DFT results

rev-vdW-DF2 run on In2B2P3As (space group #156) finished: near-Fermi-level density of states (DOS, window half-width ≈ 0.2 eV) = 0.338 states/eV per atom